Simulation summary

* Y2NiIrSi4 (space group Amm2): DFT-r2SCAN interband ε2 (0.5 eV) 64, interband ε2 (0.75 eV) 36, interband ε2 (1 eV) 28, interband ε2 (1.25 eV) 19, interband ε2 (1.5 eV) 15, interband ε2 (2 eV) 15
* Ca4CuAg (space group C2/c): DFT-r2SCAN interband ε2 (3 eV) 2.4, interband ε2 (5 eV) 2.3
* Hf2NbZn6 (space group P6/mmm): DFT-r2SCAN interband ε2 (3 eV) 12, interband ε2 (5 eV) 15
* ErRh4B4 (space group P42/nmc): DFT-r2SCAN interband ε2 (0.5 eV) 52, interband ε2 (0.75 eV) 40, interband ε2 (1 eV) 24, interband ε2 (1.25 eV) 26, interband ε2 (1.5 eV) 27, interband ε2 (2 eV) 19
* YPdZn4 (space group Cmcm): DFT-r2SCAN interband ε2 (3 eV) 8.7, interband ε2 (5 eV) 5.5
* LaAgGa6 (space group P4/mmm): DFT-r2SCAN interband ε2 (3 eV) 21, interband ε2 (5 eV) 5.5
* Fe3Zn (space group Cmmm): DFT-r2SCAN interband ε2 (0.5 eV) 65, interband ε2 (0.75 eV) 54, interband ε2 (1 eV) 63, interband ε2 (1.25 eV) 36, interband ε2 (1.5 eV) 29, interband ε2 (2 eV) 23
* ordered Ba0.25Sr0.75Pd2 (space group R3m): DFT-r2SCAN interband ε2 (3 eV) 10, interband ε2 (5 eV) 6.1
* Sr2AgAu4Si3 (space group P-4m2): DFT-r2SCAN interband ε2 (3 eV) 8.5, interband ε2 (5 eV) 5.7
* TiNbMoIr (space group F-43m): DFT-r2SCAN interband ε2 (3 eV) 29, interband ε2 (5 eV) 16
* Y3RhCu2 (space group P-3m1): DFT-r2SCAN interband ε2 (3 eV) 8.4, interband ε2 (5 eV) 11
* Y3TiPd12 (space group P4/mmm): DFT-r2SCAN interband ε2 (3 eV) 27, interband ε2 (5 eV) 9.1
* Hf2Zn3Al (space group Fmmm): DFT-r2SCAN interband ε2 (3 eV) 13, interband ε2 (5 eV) 12
* Ti3CAsN (space group P-3m1): DFT-r2SCAN interband ε2 (0.5 eV) 84, interband ε2 (0.75 eV) 71, interband ε2 (1 eV) 55, interband ε2 (1.25 eV) 31, interband ε2 (1.5 eV) 28, interband ε2 (2 eV) 18
* Ti5NbCo4 (space group P4/mmm): DFT-r2SCAN interband ε2 (3 eV) 25, interband ε2 (5 eV) 9.2
* Pd4AgZn5 (space group P4/mmm): DFT-r2SCAN interband ε2 (3 eV) 7.6, interband ε2 (5 eV) 6.2
* Zr4RhPd (space group P4/mcc): DFT-r2SCAN interband ε2 (3 eV) 13, interband ε2 (5 eV) 9.0
* LaMg4In2 (space group P4_2/mnm): DFT-r2SCAN interband ε2 (3 eV) 11, interband ε2 (5 eV) 4.4
* YIrIn4 (space group Pmma): DFT-r2SCAN interband ε2 (0.5 eV) 30, interband ε2 (0.75 eV) 30, interband ε2 (1 eV) 32, interband ε2 (1.25 eV) 42, interband ε2 (1.5 eV) 40, interband ε2 (2 eV) 32
* Nb2PtBe2 (space group P4/mbm): DFT-r2SCAN interband ε2 (3 eV) 17, interband ε2 (5 eV) 11
* NbCr3Ga2C2 (space group P3m1): DFT-r2SCAN interband ε2 (3 eV) 16, interband ε2 (5 eV) 13
* ZrNiB4 (space group Cmmm): DFT-r2SCAN interband ε2 (3 eV) 12, interband ε2 (5 eV) 9.8
* TbRuB2 (space group Pnma): DFT-r2SCAN interband ε2 (0.5 eV) 40, interband ε2 (0.75 eV) 22, interband ε2 (1 eV) 18, interband ε2 (1.25 eV) 20, interband ε2 (1.5 eV) 23, interband ε2 (2 eV) 24
* NiCu4Zn4 (space group I4/mmm): DFT-r2SCAN interband ε2 (3 eV) 11, interband ε2 (5 eV) 6.2